Relaxed structures from a DFT study of Ni on Ga's site at the threading edge (a-type) dislocation in GaN (P63mc)

They can include metastable forms and reference structures, such as a clean host or a free molecule. Learned potentials proposed many of the starting structures, and made any amorphous part.

The defect in the dipole's cell (Ga339N340Ni, net moment 3 μB), relaxed in r2SCAN:
680
Lattice="27.1075 0 -0.0001 1.6682 27.6389 -0.0003 0 0 10.3674" pbc="T T T"
Ga 19.481 0.195 0.001
Ga 22.839 0.232 0
Ga 16.12 0.285 0.001
Ga 26.237 0.38 0
Ga 12.718 0.48 0.001
Ga 2.54 0.552 0
Ga 5.942 0.692 0
Ga 9.314 0.666 0
Ga 7.634 3.456 -0.001
Ga 13.749 17.237 -0.001
Ga 7.62 17.43 0
Ga 10.697 17.382 0.001
Ga 23.861 19.728 -0.001
Ga 18.451 19.751 0.001
Ga 26.872 19.94 0
Ga 15.438 19.964 0.001
Ga 2.876 20.087 -0.001
Ga 12.333 20.11 0.003
Ga 6.037 20.174 0.001
Ga 21.128 22.327 0.042
Ga 24.716 22.529 0.003
Ga 17.568 22.564 0.004
Ga 14.194 22.765 -0.001
Ga 7.614 22.899 0
Ga 10.894 22.872 0
Ga 19.437 25.134 0.006
Ga 22.846 25.109 0.005
Ga 16.012 25.344 0.002
Ga 26.277 25.281 0.002
Ga 2.574 25.457 0
Ga 12.624 25.53 0
Ga 5.945 25.586 -0.001
Ga 9.282 25.615 0
Ga 21.162 19.182 0.124
N 18.025 8.426 1.946
N 21.158 8.38 1.946
N 24.297 8.43 1.945
N 14.929 8.562 1.946
N 27.403 8.573 1.944
N 3.318 8.799 1.935
N 11.912 8.777 1.938
N 6.134 9.196 1.886
N 9.095 9.175 1.89
N 19.625 11.174 1.937
N 22.693 11.173 1.937
N 16.585 11.306 1.939
N 25.739 11.305 1.938
N 1.625 11.537 1.937
N 13.597 11.53 1.938
N 4.56 11.831 1.921
N 10.666 11.818 1.923
N 7.617 11.943 1.917
N 21.158 13.918 1.926
N 18.143 14.032 1.931
N 24.177 14.021 1.929
N 15.175 14.288 1.938
N 27.149 14.282 1.936
N 3.02 14.526 1.934
N 12.201 14.523 1.935
N 6.071 14.661 1.932
N 9.158 14.66 1.932
N 19.674 16.714 1.914
N 22.644 16.697 1.911
N 16.751 17.039 1.937
N 25.567 17.021 1.934
N 1.456 17.246 1.939
N 13.759 17.256 1.94
N 4.513 17.386 1.939
N 7.613 17.432 1.94
N 10.71 17.389 1.94
N 21.165 19.479 1.917
N 18.419 19.778 1.931
N 23.898 19.755 1.928
N 15.422 19.977 1.941
N 26.891 19.951 1.938
N 2.881 20.088 1.944
N 12.336 20.109 1.946
N 6.029 20.168 1.946
N 9.193 20.174 1.939
N 19.482 0.171 1.968
N 22.836 0.204 1.966
N 16.124 0.257 1.968
N 26.234 0.344 1.964
N 12.723 0.449 1.968
N 2.537 0.519 1.965
N 9.316 0.644 1.971
N 5.942 0.67 1.97
N 17.84 2.918 1.962
N 21.154 2.889 1.961
N 24.484 2.948 1.961
N 14.499 3.033 1.964
N 0.75 3.084 1.962
N 11.096 3.234 1.969
N 4.169 3.272 1.967
N 7.635 3.445 1.982
N 19.528 5.625 1.956
N 22.787 5.632 1.955
N 16.264 5.697 1.958
N 26.068 5.716 1.957
N 12.962 5.848 1.963
N 2.287 5.877 1.961
N 9.559 6.121 1.974
N 5.704 6.15 1.972
N 21.132 22.316 2.001
N 17.565 22.54 1.968
N 24.722 22.503 1.966
N 14.189 22.747 1.96
N 28.117 22.698 1.957
N 4.328 22.833 1.956
N 7.612 22.894 1.956
N 10.892 22.866 1.957
N 19.44 25.11 1.976
N 22.844 25.085 1.976
N 26.276 25.248 1.966
N 16.014 25.314 1.968
N 2.573 25.425 1.961
N 12.626 25.508 1.965
N 5.943 25.563 1.962
N 9.281 25.596 1.964
Ga 19.49 2.022 2.592
Ga 16.148 2.108 2.592
Ga 22.828 2.051 2.591
Ga 26.198 2.182 2.592
Ga 12.761 2.296 2.595
Ga 2.495 2.358 2.594
Ga 5.927 2.53 2.598
Ga 9.335 2.505 2.598
Ga 21.158 4.731 2.59
Ga 17.879 4.761 2.591
Ga 24.446 4.788 2.59
Ga 0.662 4.919 2.59
Ga 14.578 4.875 2.591
Ga 4.056 5.11 2.595
Ga 11.203 5.075 2.596
Ga 7.644 5.312 2.634
Ga 16.43 7.536 2.592
Ga 19.577 7.464 2.591
Ga 22.743 7.47 2.591
Ga 25.899 7.553 2.591
Ga 1.901 7.699 2.592
Ga 13.331 7.676 2.593
Ga 4.911 7.911 2.591
Ga 10.319 7.889 2.593
Ga 21.159 10.213 2.59
Ga 18.068 10.261 2.591
Ga 24.254 10.264 2.59
Ga 15.02 10.403 2.591
Ga 27.309 10.412 2.59
Ga 3.196 10.639 2.586
Ga 12.03 10.622 2.587
Ga 6.113 10.985 2.585
Ga 9.113 10.97 2.586
Ga 19.622 12.995 2.587
Ga 22.694 12.994 2.587
Ga 16.588 13.139 2.588
Ga 25.735 13.136 2.587
Ga 1.607 13.38 2.586
Ga 13.613 13.376 2.587
Ga 4.579 13.642 2.588
Ga 10.645 13.632 2.589
Ga 7.614 13.743 2.588
Ga 21.155 15.721 2.581
Ga 24.192 15.837 2.582
Ga 18.126 15.851 2.583
Ga 15.186 16.134 2.587
Ga 27.136 16.125 2.585
Ga 3.022 16.353 2.589
Ga 12.197 16.353 2.589
Ga 6.074 16.48 2.589
Ga 9.151 16.479 2.59
Ga 19.71 18.522 2.568
Ga 22.608 18.5 2.565
Ga 16.851 18.885 2.588
Ga 25.463 18.862 2.586
Ga 1.373 19.08 2.588
Ga 13.839 19.092 2.59
Ga 4.476 19.215 2.588
Ga 10.745 19.222 2.579
Ga 7.614 19.264 2.578
Ga 19.216 21.495 2.578
Ga 23.067 21.46 2.577
Ga 15.803 21.782 2.582
Ga 26.492 21.75 2.58
Ga 2.708 21.911 2.585
Ga 12.503 21.935 2.587
Ga 5.985 21.997 2.587
Ga 9.243 22.005 2.576
Ga 21.138 24.183 2.591
Ga 24.603 24.333 2.589
Ga 17.677 24.374 2.589
Ga 28.022 24.525 2.589
Ga 14.275 24.581 2.589
Ga 4.287 24.666 2.589
Ga 7.617 24.73 2.589
Ga 10.932 24.702 2.59
Ga 22.83 26.946 2.591
Ga 19.457 26.973 2.592
Ga 26.233 27.086 2.591
Ga 16.054 27.159 2.592
Ga 2.535 27.26 2.592
Ga 5.933 27.407 2.592
Ga 9.291 27.445 2.592
Ga 12.652 27.354 2.592
Ga 7.608 8.457 2.717
N 21.159 4.747 4.548
N 17.882 4.775 4.549
N 24.444 4.806 4.547
N 0.656 4.941 4.549
N 16.437 7.531 4.537
N 19.579 7.465 4.539
N 22.741 7.473 4.538
N 25.891 7.551 4.536
N 1.881 7.689 4.531
N 13.349 7.663 4.533
N 4.874 7.885 4.52
N 10.352 7.861 4.524
N 7.606 8.16 4.509
N 18.062 10.248 4.532
N 21.159 10.205 4.532
N 24.259 10.254 4.531
N 15.012 10.384 4.532
N 27.317 10.394 4.53
N 3.205 10.619 4.526
N 12.02 10.6 4.529
N 6.127 10.942 4.503
N 9.098 10.925 4.505
N 19.614 12.979 4.524
N 22.701 12.979 4.523
N 16.571 13.116 4.527
N 25.752 13.114 4.525
N 1.623 13.358 4.528
N 13.596 13.352 4.53
N 4.595 13.619 4.521
N 10.629 13.607 4.522
N 7.614 13.721 4.518
N 21.154 15.697 4.509
N 18.105 15.821 4.515
N 24.212 15.809 4.513
N 15.175 16.11 4.53
N 27.147 16.103 4.528
N 3.033 16.335 4.53
N 12.186 16.333 4.531
N 6.079 16.467 4.529
N 9.146 16.465 4.529
N 22.638 18.444 4.478
N 19.677 18.464 4.481
N 25.454 18.841 4.527
N 16.859 18.862 4.53
N 1.369 19.067 4.536
N 13.842 19.077 4.538
N 4.475 19.209 4.537
N 10.747 19.213 4.531
N 7.613 19.259 4.531
N 2.704 21.923 4.549
N 12.508 21.943 4.55
N 5.985 22.008 4.547
N 9.244 22.015 4.54
N 19.491 2.043 4.556
N 16.147 2.132 4.557
N 22.829 2.076 4.554
N 26.199 2.214 4.553
N 12.758 2.325 4.56
N 2.496 2.392 4.558
N 9.332 2.529 4.569
N 5.928 2.554 4.568
N 14.583 4.893 4.551
N 4.051 5.136 4.559
N 11.207 5.099 4.561
N 7.64 5.323 4.593
N 19.213 21.518 4.566
N 23.069 21.489 4.564
N 15.81 21.791 4.555
N 26.485 21.763 4.552
N 21.137 24.194 4.573
N 17.676 24.405 4.561
N 24.603 24.367 4.559
N 14.273 24.606 4.556
N 28.022 24.555 4.553
N 4.288 24.692 4.553
N 7.619 24.75 4.552
N 10.932 24.722 4.553
N 19.456 26.995 4.563
N 22.831 26.969 4.562
N 26.236 27.121 4.556
N 16.049 27.19 4.559
N 2.538 27.295 4.555
N 5.936 27.435 4.558
N 12.648 27.382 4.56
N 9.29 27.468 4.559
Ga 19.481 0.195 5.185
Ga 22.839 0.232 5.184
Ga 16.12 0.285 5.185
Ga 26.237 0.38 5.184
Ga 12.718 0.481 5.184
Ga 2.539 0.553 5.184
Ga 5.942 0.693 5.184
Ga 9.315 0.666 5.184
Ga 17.84 2.938 5.182
Ga 21.155 2.91 5.182
Ga 24.485 2.973 5.181
Ga 0.75 3.115 5.181
Ga 14.497 3.058 5.181
Ga 4.169 3.306 5.181
Ga 11.095 3.265 5.181
Ga 7.634 3.456 5.183
Ga 19.53 5.634 5.18
Ga 22.787 5.642 5.179
Ga 16.269 5.705 5.178
Ga 26.064 5.728 5.176
Ga 2.28 5.889 5.172
Ga 12.968 5.857 5.174
Ga 9.556 6.144 5.17
Ga 5.706 6.18 5.169
Ga 18.026 8.418 5.181
Ga 21.159 8.377 5.181
Ga 24.297 8.425 5.18
Ga 14.933 8.547 5.182
Ga 27.399 8.56 5.18
Ga 3.309 8.777 5.179
Ga 11.92 8.754 5.18
Ga 6.163 9.14 5.157
Ga 9.062 9.117 5.16
Ga 19.621 11.16 5.181
Ga 22.697 11.159 5.181
Ga 16.574 11.287 5.181
Ga 25.75 11.287 5.18
Ga 1.636 11.515 5.177
Ga 13.586 11.506 5.179
Ga 4.58 11.803 5.174
Ga 10.646 11.788 5.175
Ga 7.617 11.918 5.173
Ga 21.158 13.897 5.18
Ga 18.127 14.007 5.181
Ga 24.193 13.998 5.18
Ga 15.158 14.264 5.178
Ga 27.165 14.26 5.177
Ga 3.037 14.504 5.179
Ga 12.183 14.501 5.18
Ga 6.078 14.646 5.179
Ga 9.15 14.644 5.179
Ga 19.658 16.669 5.178
Ga 22.659 16.655 5.177
Ga 16.742 17.017 5.179
Ga 25.576 17.001 5.178
Ga 1.463 17.228 5.182
Ga 13.751 17.236 5.183
Ga 4.518 17.376 5.182
Ga 7.613 17.428 5.18
Ga 10.704 17.38 5.181
Ga 23.861 19.728 5.183
Ga 18.453 19.751 5.185
Ga 26.871 19.94 5.183
Ga 15.44 19.964 5.185
Ga 2.874 20.087 5.183
Ga 12.34 20.103 5.182
Ga 6.031 20.169 5.18
Ga 9.195 20.176 5.173
Ga 21.128 22.327 5.226
Ga 24.716 22.529 5.186
Ga 17.568 22.564 5.188
Ga 28.111 22.721 5.182
Ga 14.194 22.764 5.183
Ga 4.326 22.852 5.182
Ga 7.615 22.907 5.18
Ga 10.892 22.878 5.18
Ga 19.437 25.134 5.19
Ga 22.846 25.109 5.189
Ga 16.011 25.344 5.186
Ga 26.277 25.281 5.186
Ga 2.574 25.457 5.184
Ga 12.624 25.531 5.184
Ga 5.945 25.588 5.183
Ga 9.282 25.617 5.183
Ga 21.163 19.182 5.308
N 26.234 0.344 7.147
N 2.537 0.518 7.149
N 17.84 2.918 7.146
N 21.154 2.889 7.145
N 24.484 2.948 7.144
N 14.498 3.033 7.148
N 0.751 3.084 7.146
N 19.528 5.625 7.139
N 22.787 5.631 7.139
N 16.264 5.697 7.142
N 26.069 5.716 7.14
N 12.962 5.848 7.146
N 2.287 5.877 7.145
N 18.025 8.426 7.13
N 21.158 8.38 7.13
N 24.297 8.43 7.129
N 14.929 8.562 7.129
N 27.403 8.573 7.128
N 3.318 8.799 7.119
N 11.912 8.777 7.122
N 6.134 9.196 7.07
N 9.095 9.175 7.073
N 19.625 11.174 7.121
N 22.693 11.173 7.121
N 16.585 11.306 7.123
N 25.739 11.305 7.121
N 1.625 11.537 7.12
N 13.596 11.53 7.122
N 4.56 11.831 7.105
N 10.666 11.818 7.107
N 7.617 11.943 7.101
N 21.158 13.918 7.109
N 18.143 14.032 7.114
N 24.178 14.021 7.113
N 15.175 14.288 7.122
N 27.149 14.282 7.12
N 3.02 14.526 7.117
N 12.2 14.524 7.119
N 6.072 14.662 7.116
N 9.158 14.66 7.116
N 19.674 16.714 7.097
N 22.644 16.697 7.095
N 16.751 17.039 7.12
N 25.567 17.021 7.118
N 1.456 17.246 7.122
N 13.759 17.256 7.124
N 4.514 17.387 7.123
N 7.614 17.437 7.122
N 10.708 17.393 7.123
N 21.165 19.479 7.101
N 18.418 19.778 7.115
N 23.898 19.755 7.112
N 15.421 19.976 7.125
N 26.891 19.951 7.122
N 2.883 20.088 7.128
N 12.332 20.108 7.128
N 6.034 20.167 7.128
N 9.193 20.175 7.119
N 14.188 22.747 7.143
N 28.117 22.698 7.141
N 4.328 22.833 7.139
N 7.615 22.891 7.138
N 10.889 22.863 7.139
N 26.276 25.248 7.149
N 2.573 25.425 7.145
N 12.625 25.507 7.149
N 5.944 25.562 7.146
N 9.281 25.596 7.148
N 19.482 0.171 7.151
N 22.836 0.204 7.15
N 16.124 0.257 7.152
N 12.722 0.449 7.151
N 9.316 0.644 7.155
N 5.942 0.67 7.154
N 11.096 3.234 7.153
N 4.169 3.272 7.151
N 7.635 3.445 7.166
N 9.559 6.121 7.158
N 5.704 6.15 7.156
N 21.132 22.316 7.185
N 17.565 22.54 7.152
N 24.722 22.503 7.15
N 19.44 25.11 7.16
N 22.844 25.085 7.159
N 16.014 25.314 7.151
Ga 22.608 18.5 7.749
Ga 19.49 2.022 7.775
Ga 16.148 2.108 7.776
Ga 22.828 2.051 7.775
Ga 26.198 2.182 7.776
Ga 12.76 2.295 7.778
Ga 2.496 2.358 7.778
Ga 5.927 2.53 7.781
Ga 9.335 2.505 7.782
Ga 21.158 4.731 7.774
Ga 17.879 4.761 7.774
Ga 24.446 4.788 7.774
Ga 0.662 4.919 7.774
Ga 14.578 4.875 7.775
Ga 4.056 5.11 7.778
Ga 11.203 5.075 7.78
Ga 7.644 5.312 7.818
Ga 16.43 7.536 7.776
Ga 19.577 7.464 7.775
Ga 22.743 7.47 7.775
Ga 25.899 7.553 7.775
Ga 1.901 7.699 7.775
Ga 13.331 7.676 7.777
Ga 4.911 7.911 7.775
Ga 10.319 7.889 7.777
Ga 21.159 10.213 7.774
Ga 18.068 10.261 7.775
Ga 24.254 10.264 7.774
Ga 15.02 10.404 7.775
Ga 27.309 10.412 7.774
Ga 3.196 10.639 7.77
Ga 12.03 10.622 7.771
Ga 6.113 10.985 7.769
Ga 9.113 10.97 7.77
Ga 19.622 12.995 7.771
Ga 22.694 12.994 7.77
Ga 16.588 13.139 7.772
Ga 25.735 13.136 7.771
Ga 1.607 13.38 7.769
Ga 13.613 13.376 7.77
Ga 4.58 13.643 7.772
Ga 10.644 13.633 7.772
Ga 7.614 13.743 7.772
Ga 21.155 15.721 7.764
Ga 24.192 15.837 7.766
Ga 18.126 15.851 7.767
Ga 15.185 16.134 7.771
Ga 27.137 16.125 7.769
Ga 3.023 16.353 7.772
Ga 12.196 16.355 7.773
Ga 6.076 16.482 7.773
Ga 9.151 16.48 7.772
Ga 19.709 18.522 7.751
Ga 16.85 18.885 7.772
Ga 25.463 18.862 7.77
Ga 1.374 19.08 7.772
Ga 13.836 19.093 7.774
Ga 4.478 19.216 7.772
Ga 10.74 19.225 7.772
Ga 7.619 19.266 7.772
Ga 19.215 21.494 7.762
Ga 23.066 21.46 7.761
Ga 15.803 21.782 7.765
Ga 26.492 21.75 7.763
Ga 2.708 21.911 7.768
Ga 12.503 21.934 7.769
Ga 5.986 21.997 7.769
Ga 9.242 22 7.771
Ga 21.138 24.183 7.775
Ga 24.603 24.333 7.772
Ga 17.677 24.374 7.773
Ga 28.022 24.524 7.772
Ga 14.274 24.581 7.773
Ga 4.287 24.666 7.773
Ga 7.618 24.727 7.773
Ga 10.931 24.699 7.773
Ga 22.83 26.946 7.775
Ga 19.457 26.973 7.776
Ga 26.233 27.086 7.775
Ga 16.054 27.158 7.776
Ga 2.536 27.26 7.776
Ga 5.934 27.406 7.776
Ga 9.291 27.444 7.776
Ga 12.652 27.354 7.776
Ga 7.608 8.457 7.9
N 19.491 2.043 9.74
N 16.147 2.132 9.74
N 22.829 2.076 9.738
N 26.199 2.214 9.737
N 12.758 2.325 9.744
N 2.497 2.391 9.742
N 21.159 4.747 9.732
N 17.882 4.775 9.733
N 24.444 4.806 9.731
N 0.656 4.941 9.733
N 14.583 4.892 9.735
N 4.051 5.136 9.742
N 11.207 5.099 9.744
N 16.437 7.531 9.721
N 19.579 7.465 9.722
N 22.741 7.473 9.722
N 25.891 7.551 9.719
N 1.881 7.689 9.714
N 13.349 7.663 9.717
N 4.874 7.885 9.704
N 10.352 7.861 9.707
N 7.606 8.16 9.693
N 18.062 10.248 9.716
N 21.159 10.205 9.716
N 24.259 10.254 9.715
N 15.012 10.384 9.716
N 27.317 10.394 9.714
N 3.205 10.619 9.71
N 12.02 10.6 9.712
N 6.127 10.942 9.687
N 9.098 10.925 9.689
N 19.614 12.98 9.708
N 22.701 12.979 9.707
N 16.57 13.116 9.711
N 25.752 13.114 9.709
N 1.624 13.358 9.712
N 13.596 13.352 9.714
N 4.595 13.62 9.705
N 10.629 13.607 9.706
N 7.614 13.721 9.701
N 21.154 15.697 9.693
N 18.104 15.822 9.699
N 24.212 15.809 9.697
N 15.173 16.111 9.714
N 27.148 16.103 9.712
N 3.035 16.336 9.714
N 12.183 16.335 9.715
N 6.082 16.469 9.713
N 9.147 16.463 9.712
N 22.637 18.444 9.662
N 19.675 18.464 9.665
N 25.455 18.841 9.71
N 16.856 18.862 9.714
N 1.371 19.067 9.72
N 13.836 19.079 9.722
N 4.48 19.211 9.721
N 10.743 19.215 9.72
N 7.617 19.26 9.72
N 19.212 21.518 9.749
N 23.069 21.489 9.748
N 15.81 21.791 9.738
N 26.485 21.762 9.736
N 2.704 21.923 9.732
N 12.509 21.944 9.732
N 5.983 22.009 9.729
N 9.246 22.015 9.73
N 17.676 24.405 9.744
N 24.603 24.367 9.743
N 14.274 24.606 9.739
N 28.022 24.555 9.737
N 4.288 24.692 9.736
N 7.619 24.745 9.737
N 10.932 24.719 9.737
N 19.456 26.995 9.746
N 22.831 26.969 9.746
N 26.236 27.121 9.74
N 16.049 27.19 9.743
N 2.538 27.295 9.739
N 5.937 27.434 9.742
N 12.647 27.381 9.744
N 9.29 27.467 9.743
N 9.332 2.528 9.752
N 5.928 2.554 9.752
N 7.64 5.323 9.777
N 21.137 24.194 9.757
Ga 6.163 9.14 10.341
Ga 9.061 9.117 10.343
Ga 17.84 2.938 10.366
Ga 21.155 2.91 10.365
Ga 24.485 2.973 10.365
Ga 0.751 3.115 10.364
Ga 14.497 3.058 10.365
Ga 4.17 3.306 10.364
Ga 11.094 3.265 10.365
Ga 19.53 5.634 10.363
Ga 22.787 5.642 10.363
Ga 16.269 5.705 10.362
Ga 26.065 5.728 10.36
Ga 2.28 5.889 10.355
Ga 12.968 5.857 10.357
Ga 9.556 6.144 10.354
Ga 5.706 6.179 10.353
Ga 18.025 8.418 10.365
Ga 21.159 8.377 10.364
Ga 24.297 8.425 10.364
Ga 14.933 8.547 10.365
Ga 27.399 8.56 10.364
Ga 3.309 8.777 10.362
Ga 11.92 8.754 10.364
Ga 19.621 11.16 10.365
Ga 22.697 11.16 10.365
Ga 16.574 11.287 10.365
Ga 25.75 11.287 10.364
Ga 1.636 11.515 10.361
Ga 13.585 11.506 10.362
Ga 4.58 11.803 10.357
Ga 10.646 11.788 10.358
Ga 7.616 11.918 10.356
Ga 21.157 13.897 10.363
Ga 18.127 14.007 10.364
Ga 24.193 13.998 10.363
Ga 15.158 14.264 10.362
Ga 27.165 14.26 10.361
Ga 3.038 14.505 10.363
Ga 12.182 14.501 10.364
Ga 6.079 14.647 10.363
Ga 9.15 14.643 10.363
Ga 19.658 16.669 10.362
Ga 22.659 16.655 10.361
Ga 16.74 17.017 10.363
Ga 25.576 17.001 10.361
Ga 1.464 17.228 10.366
Ga 4.521 17.377 10.366
Ni 9.195 20.177 10.361
Ga 28.111 22.721 10.366
Ga 4.326 22.852 10.365
